DFT results

Q: What does LAK + Landauer transport give for fcc Cu Σ27 (1 -4 1)/(-11 -4 5) asymmetric grain boundary (θ = 35.4°) with interstitial C (rank 2 among 65 sites, lowest MLIP energy first, solute density 1.23 nm⁻²) (remark: the same calculation in r2SCAN missed its lab check on pure metals' clean boundaries)?
A: The increase in resistance-area product over the clean boundary is 0.143 fΩ m², the ASR (area-specific resistance) is 0.314 fΩ m², the mean electron reflection probability is 26.2 % and the ballistic Landauer conductance per unit area is 0.8332 ×10¹⁵ S/m².

Q: What does LAK + Landauer transport give for bcc Mo Σ23 asymmetric GB (40.5°, (5 -14 3)/(-5 -13 6)) with an interstitial C atom (rank 25 among 82 sites, lowest MLIP energy first, solute density 0.66 nm⁻²) (remark: the same calculation in r2SCAN missed its lab check on pure metals' clean boundaries)?
A: The increase in resistance-area product over the clean boundary is 0.080 fΩ m², the ASR (area-specific resistance) is 1.06 fΩ m², the mean probability of electron backscattering into the (5 -14 3) grain for incidence from that grain is 55.7 %, the mean probability of electron backscattering into the (-5 -13 6) grain for incidence from that grain is 54.9 % and the ballistic Landauer conductance per unit area is 0.5239 ×10¹⁵ S/m².

Task: estimate the PBEsol + Landauer transport result for P at the (11-23)[1-100] symmetric tilt grain boundary in hcp Ru (substituting for Ru, 3.63 solute atoms per nm²) (remark: the same calculation in r2SCAN missed its lab check on pure metals' clean boundaries; the solute changed the boundary's structure; may not be converged).
Answer: increase in resistance-area product over the clean boundary 0.214 fΩ m², ASR (area-specific resistance) 0.862 fΩ m², mean electron reflection probability 59.9 % and ballistic Landauer conductance per unit area 0.6947 ×10¹⁵ S/m²

Task: estimate the PBEsol + Landauer transport result for interstitial O at the Σ9(221)[1-10] STGB in CsCl-type NiAl (solute coverage of 4.06 nm⁻²) (remark: the same calculation in r2SCAN missed its lab check on pure metals' clean boundaries; a lower structure may exist; may not be converged).
Answer: increase in resistance-area product over the clean boundary 0 fΩ m², ASR (area-specific resistance) 1.06 fΩ m², mean electron reflection probability 52.9 % and ballistic Landauer conductance per unit area 0.5003 ×10¹⁵ S/m²